DFT results

compound & system & functional & remark & result \\
\hline
amorphous In-Ga-Zn-O (In:Ga:Zn = 1:3:6) & Zn atom (bonded to 4 O; to 5 O without the defect; 3.78 Å from the defect) at an O vacancy holding one H (charge -1; as H on metal; the missing O was bonded to 2 Ga and 2 Zn; nearest metals Ga at 1.3 Å, Zn at 1.8 Å, Zn at 2.0 Å, Zn at 3.1 Å and Ga at 3.6 Å) & r2SCAN & such values missed their lab check; a learned potential made the glass; metals trap two of the electrons, and in HSE06 such forms are almost never as stable as charge +1; includes a lasting rearrangement of the glass & electric quadrupole interaction constant C_Q(⁶⁷Zn) -13.4 MHz; η$_Q$ 0.55 \\
BCl$_3$(a) → BCl$_2$(a) + Cl(a) on the Co(0001) facet & - & harmonic transition-state theory on RPBE//rev-vdW-DF2 & - & decadic logarithm of the forward rate coefficient in s⁻¹ at 200 °C 11.8; decadic logarithm of the forward rate coefficient in s⁻¹ at 300 °C 11.9; decadic logarithm of the forward rate coefficient in s⁻¹ at 400 °C 12.1; log10 of the reverse rate constant in s⁻¹ at 300 °C, per site at unit coverages 7.1; log10 of the probability of reaction per surface impingement from the gas at 300 °C -5.0 \\
gallium nitride & Ta substituting for Ga (Ta$_\text{Ga}$), N↑ − N↓ equivalent to 0 μB at q = +2 and 1 μB at q = +1 & HISS & from an extrapolated curve; such barriers missed their lab check, and real ones can be far lower & ΔE$_b$ for electron capture, q = +2 (classical, from potential energy curves along the configuration coordinate) 0.00 eV \\
FE BaTiO$_3$ (tetragonal, P4mm, (001) orientation) between the Ir-terminated faces of two IrAl(001) electrodes shorted together & 16 cation planes thick, ending in TiO2 below and BaO above, CsCl-type IrAl strained to fit the film, abrupt single-domain model, at the bottom electrode & r²SCAN+rVV10 & this method missed its lab check; the electrode is strained by up to 6.2%; carriers spilled into the film in r2SCAN+rVV10, so barriers and fields reflect a pinned band edge, not the interface; includes any change in the interface's bonding & Δφ$_{Bn}$ on switching P from pointing toward the electrode to pointing away from it 0.49 eV; change in electron Schottky barrier height on polarization reversal, scaled to a thick film (P away from minus toward the electrode) 0.47 eV; eff. screening length 0.061 angstrom \\
a-SiO$_2$ with a surface OH coverage of 4.1 per nm² & (2,4-dimethylpentadienyl)(ethylcyclopentadienyl)ruthenium adsorbed on a full inhibitor layer of acetic acid (bound by AcOH + OH* → C2H3O2* + H2O; 3.4 per nm²), 1.45 nm² of surface per supercell & transition-state theory on HSE06-D3(BJ)//r²SCAN+rVV10 & not checked against measurements; crowded by its periodic images; one patch of a glass that a learned potential made; the slab has a lower form; with estimated vibrations & Arrhenius activation energy of molecular desorption at 250 °C 0.68 eV; log10 of the first-order rate constant for molecular desorption in s⁻¹ at 150 °C 10.7; log10 of the first-order rate constant for molecular desorption in s⁻¹ at 250 °C 12.3 \\
AlCl3 adsorbed on bare Rh(111) & coverage 1.01 per nm², intact & r²SCAN+rVV10 & at best metastable, as a reacted form is lower in r2SCAN+rVV10 & Bader charge on the adsorbate (net, positive for electron loss) 0.20 e; adsorbate-induced work function change 0.46 eV \\
Si-terminated C49-TiSi$_2$(021) slab (cell edges a < c < b) with adsorbed SiCl$_2$I & - & rev-vdW-DF2 & this method missed its lab check; the surface itself rearranges; a bond is so stretched that an adsorbate may be little more than its pieces; some starts fell apart, so it may be short-lived & formation energy relative to HCl(g), SiH$_4$(g), HI(g) and H$_2$(g) -3.29 eV \\
bare W(110) & reaction Mo(CO)6 → Mo(CO)5* + CO* at a full inhibitor layer of trichloro(propyl)silane (bound by Si(nPr)Cl3 → SiC3H7* + 3 Cl*; 1.3 per nm²), 1.48 nm² cell, gas at 10 Pa & transition-state theory on optB88-vdW//r²SCAN+rVV10 & not checked against measurements; an unconfirmed saddle; the inhibitors move aside, over an unknown barrier; the product can fall back, so it assumes a further step that takes 1 s; with estimated vibrations & log10(net TOF / s⁻¹) at 150 °C, without competing reactions 2.6; log10(net TOF / s⁻¹) at 250 °C, without competing reactions 2.1; log10(net TOF / s⁻¹) at 350 °C, without competing reactions 1.8 \\